First-principles data

When acetic acid adsorbed on GaN(0001), with NH2 on three in four of the top Ga atoms and NH3 on the rest (coverage 0.95 × 10¹⁴ cm⁻², molecular state) is calculated with r²SCAN+rVV10 (remark: the slab has an unscreened polarization field; at best metastable, as a reacted form is lower in r2SCAN+rVV10), the adsorbate net charge from Bader analysis is -0.08 e and the E_vac(after adsorption) − E_vac(before adsorption) is -0.06 eV.
When a single Mo adatom on Co(0001) with W in a quarter of its top layer is calculated with transition-state theory on r²SCAN+rVV10 with RPBE's prefactor (remark: not checked against measurements; the added element's arrangement is assumed), the hopping rate per path in the easiest direction at 25 °C is 3.4e+07 s⁻¹, the hopping rate per path in the easiest direction at 100 °C is 3.5e+08 s⁻¹, the hopping rate per path in the easiest direction at 250 °C is 4.8e+09 s⁻¹ and the hopping rate per path in the easiest direction at 400 °C is 2.1e+10 s⁻¹.
We ran transition-state theory on r²SCAN+rVV10 on the reaction HfCl4 → HfCl3* + Cl* at a full inhibitor layer of aniline (bound by aniline → C6H6N* + H*; 1.4 per nm²) on dehydrated amorphous SiO2 with 1.4 free OH groups per nm² and strained, exposed Si atoms (10 Pa gas pressure, 1.45 nm² cell) (remark: not checked against measurements; an unconfirmed saddle; one patch of a glass that a learned potential made; the slab has a lower form; with estimated vibrations) and found that its log₁₀ of the Arrhenius prefactor for the surface reaction starting from the adsorbed state, in s⁻¹, at 250 °C is 13.8 and its log10(k/s⁻¹) from the adsorbed state at 250 °C is 0.0.
We ran r²SCAN on r²SCAN+rVV10 geometries on intact adsorbed SiH3Me on adsorbate-free Cu(111) (coverage = 1.14/nm2) and found that its electron work function (EWF) with adsorbate is 4.29 eV.
We ran r2SCAN on interstitial H at the coincidence interface of NiAl(110) with Ru(0001) (one solute atom per 0.93 nm², matched at 8:15 surface cells, rotated by 30°, Ru strained by -0.2% and -2.2%) (remark: not checked against measurements; an idealized interface, with no sites tried inside the Ru) and found that its most negative segregation energy from an interstitial site in bulk NiAl (negative if segregation is favoured) is -0.60 eV.
When the aqueous cleavage of the Si-O bond of SiF3-OSi(OH)3 (a cluster model of SiO2) by NH2O⁻ (3 further explicit waters, etchant at 1 mol/L, an alternative to the lowest path found, associative path) is calculated with LC-ωPBE-D3(BJ)/SMD//B3LYP-D4 (remark: this method missed its lab check), the Gibbs free energy barrier at 25 °C (largest rise from the reactants or any preceding minimum) is 55.4 kJ mol⁻¹.
We ran r2SCAN on an In atom (bonded to 6 O; to 5 O without the defect; 3.04 Å from the defect) at interstitial H (charge -1; as H on metal; nearest metals In at 1.8 Å, Ga at 1.9 Å, In at 2.8 Å, In at 3.0 Å and In at 3.2 Å) in amorphous phase of In-Ga-Zn-O with 3:1:1 cation stoichiometry (remark: such values missed their lab check, which had only other elements; a learned potential made the glass; usually not the lowest form at this charge) and found that its ¹¹⁵In quadrupole coupling C_Q (eQV_zz/h) is 219 MHz and its EFG tensor asymmetry is 0.60.
We ran harmonic transition-state theory on rev-vdW-DF2 on the dissociation of adsorbed H2 to 2 adsorbed H atoms on the Si termination of IrSi(011) (cell with b < a < c) (remark: this method missed its lab check on barriers; the saddle is mainly another motion than the bond's breaking) and found that its log10(k_1/s⁻¹), forward step, T = 200 °C is 6.4, its log10(k_1/s⁻¹), forward step, T = 300 °C is 7.2, its log10(k_1/s⁻¹), forward step, T = 400 °C is 7.7, its log10(k_rev/s⁻¹) at 300 °C, per site at unit coverages is 4.3 and its log10 of the probability of reaction per surface impingement from the gas at 300 °C is -4.5.
We ran scalar-relativistic r²SCAN on an isolated neutral Be–Pd atom pair (screened-to-unscreened ratio of the internuclear potential, for the lowest state found) (remark: not checked against measurements) and found that its Coulomb screening function at an internuclear distance of 0.125 Å is 0.400, its Coulomb screening function at an internuclear distance of 0.15 Å is 0.348, its Coulomb screening function at an internuclear distance of 0.2 Å is 0.273, its Coulomb screening function at an internuclear distance of 0.25 Å is 0.220, its Coulomb screening function at an internuclear distance of 0.3 Å is 0.176 and its Coulomb screening function at an internuclear distance of 0.35 Å is 0.140.
When the reaction Mo(CH2CHCH2)Cp(CO)* → MoCp(CO)* + CH2CHCH2* on Mo(110) is calculated with harmonic transition-state theory on RPBE//rev-vdW-DF2 (remark: close to its periodic image, so may depend on the cell's size), the log10(k_rev/s⁻¹) at 300 °C, per site at unit coverages is 9.9.
When a Zr-on-B substitution (Zr_B) in zinc-blende BP is calculated with HSE06 (remark: this method missed its lab check on levels), the ZPL energy for hole capture by the 0 charge state is 1.65 eV.
When the reaction MoO2Cl2 → MoO2Cl* + Cl* at a full inhibitor layer of pivalic acid (bound by tBuCOOH → C5H9O2* + ½ H2; 3.9 per nm²) on bare TiN(100) (1.78 nm² cell) is calculated with rev-vdW-DF2//r²SCAN+rVV10 (remark: not checked against measurements; its electronic state is in doubt; the reference layer relaxed to a lower form), the ΔE_TS (vs. separated reactants) is 1.59 eV and the transition-state destabilization by the inhibitor (positive if raised), inhibited minus uninhibited surface at their respective best sites is 4.84 eV.
We ran transition-state theory on rev-vdW-DF2//r²SCAN+rVV10 on the reaction [C6H4N3]* + Ru(EtCp)2 → EtCp* + [C6H4N3]Ru(EtCp) (Ru(EtCp)2 = bis(ethylcyclopentadienyl)ruthenium) at a full inhibitor layer of benzotriazole (bound by benzotriazole + NH2* → C6H4N3* + NH3; 3.4 per nm²) on non-crystalline Si3N4 with 4.3 surface NH2 and 4.3 surface NH per square nanometer (10 Pa gas pressure, 1.16 nm² cell) (remark: not checked against measurements; from a constrained structure, not a true saddle; its edge-sharing tetrahedra may be unusually reactive; one patch of a glass that a learned potential made; the slab has a lower form; with estimated vibrations) and found that its log10(k/s⁻¹) from the adsorbed state at 250 °C is -68.5.
We ran r²SCAN-D4//ωB97X-D3(BJ) on the gas-phase dissociative electron attachment e⁻ + Me2SO2 → CH3SO2 + CH3⁻ (parent molecule: dimethyl sulfone) (remark: not checked against measurements) and found that its 0 K thermochemical threshold energy is 2.81 eV.
When the gas-phase dissociation AlH(OMe)2⁺ → Al(OMe)2⁺ + H is calculated with ωB97M-V//ωB97X-D3(BJ) (remark: not checked against measurements), the dissociation energy at 0 K is 0.74 eV.
We ran a collision-limit estimate on CCSD(T)//PBE0-D3(BJ) on the gas-phase reaction WCl5(NEtMe) → WCl5 + NEtMe (remark: not checked against measurements; spin-orbit coupling is treated only roughly) and found that its log₁₀ of the upper-bound high-pressure-limit rate coefficient in s⁻¹ at 200 °C is -4.5, its log₁₀ of the upper-bound high-pressure-limit rate coefficient in s⁻¹ at 300 °C is -0.3 and its log₁₀ of the upper-bound high-pressure-limit rate coefficient in s⁻¹ at 400 °C is 2.6.
We ran r2SCAN on an O atom (bonded to 3 In and 1 Zn; 2.14 Å from the defect) at interstitial H (charge +1; as a hydroxyl; nearest metals Zn at 2.7 Å, In at 2.7 Å, In at 2.9 Å, Zn at 3.0 Å and In at 3.2 Å) in amorphous In-Zn oxide (In:Zn = 2:1) (remark: not checked against measurements; a learned potential made the glass; without the cell's charged background, about 0.2 eV higher per unit of positive charge; with the core hole its sign may differ) and found that its initial-state O 1s core-level binding energy shift relative to the O average in the defect-free film is -0.38 eV and its ΔE_B(O 1s, initial state) with respect to the same site in the defect-free cell is -0.18 eV.
We ran harmonic transition-state theory on rev-vdW-DF2 on the reaction SiH3OC(CH3)(CHC(CH3)(O))* → SiH2OC(CH3)(CHC(CH3)(O))* + H* on Ni/Si-terminated NiSi(111) (remark: this method missed its lab check on barriers; the barrier may be too low, as DFT didn't follow the whole path) and found that its log10(k_rev/s⁻¹) at 300 °C, per site at unit coverages is 2.6 and its log10 of the probability of reaction per surface impingement from the gas at 300 °C is 0.0.
When an O atom (bonded to C; one of 2 alike) of intact adsorbed Mo(CO)6 on TaN(100) (cubic, clean, distorted) (coverage = 0.65/nm2) is calculated with r²SCAN ΔSCF on r²SCAN+rVV10 geometries (remark: its lab check passed, but had no case like this; the thin slab distorts; the surface is metastable, as it has a lower form; the slab is probably too thin, so it may be 0.4 eV off; a charge-transfer final state, so the main line may lie higher), the BE(O 1s) relative to the Fermi edge with single-line experimental calibration is 532.92 eV.
When the etch step (*Ge)(*GeH)(*Si)SiH + HCl(g) → (*GeH)(*Si)SiHCl + *GeH (HCl breaking the Si-Ge back bond) on H-covered Si0.5Ge0.5(100) surface (2×1, 1 H on each dimer atom) (Si site with initial bond lengths Si–H 1.49 Å, Si–Si 2.36 Å, Si–Ge 2.40 and 2.45 Å, cleavage of the 2.40 Å bond, 1.22 nm² surface cell) is calculated with r²SCAN+rVV10 (remark: one random arrangement of the alloy), the Si–Cl distance of the newly created bond at the product geometry is 2.08 angstrom and the Ge–H distance of the newly created bond at the product geometry is 1.53 angstrom.
When interstitial Pt (Pt_i) diffusion in ordered Hf0.5Zr0.5O2 (space group Pc) (an ordered alloy, path: the lowest for long-range travel along one line, charge 0) is calculated with PBEsol (remark: a rival form or path lies close; not checked against measurements), the lowest principal component of the activation elastic dipole tensor, transition state minus the orientation average of the ground state (positive if the crystal expands) is -12.3 eV, the intermediate principal value of the saddle-point elastic dipole tensor relative to the orientation-averaged ground state (positive = expansive) is -1.0 eV and the highest principal value of the activation elastic dipole tensor (saddle point minus orientation-averaged ground state, positive for expansion) is 13.4 eV.
When a C atom (bonded to 2 H, O and C) of intact adsorbed EtOH on bare Ir(111) (coverage 0.98 per nm²) is calculated with RPBE ΔSCF on r²SCAN+rVV10 geometries, the BE(C 1s) relative to the Fermi edge with single-line experimental calibration is 285.99 eV.
When solid Ni(C6H14NO)2 (C6H14NO has SMILES CN(C)C(C)(C)C[O-]) (crystalline molecular solid, Pbca phase, Z = 4 per primitive cell) is calculated with rev-vdW-DF2 (remark: this method missed its lab check on differences between like compounds; probably too high, as the crystal has no thermal expansion or disorder), the entropy change from crystal to vapour at 298 K and a pressure of 1 bar is 220 J/(mol K).
When an O atom (bonded to 2 In and 1 Ga; 2.80 Å from the defect) at an O vacancy holding one H (charge +1; as H on metal; the missing O was bonded to 2 In and 1 Ga; nearest metals Ga at 1.9 Å, In at 2.1 Å, In at 2.5 Å, Ga at 3.5 Å and In at 3.5 Å) in melt-quenched amorphous InGaZnO4 (quench rate 270 K/ps) is calculated with LAK on r²SCAN geometries (remark: such values missed their lab check; a learned potential made the glass), the C_Q(¹⁷O) is 2.56 MHz.